Calculated properties

Q: What does GGA-PBEsol give for As at the vanadium position in A15 V₃Au (sublattice concentration 1/24)?
A: The substitution energy is 0.1 eV.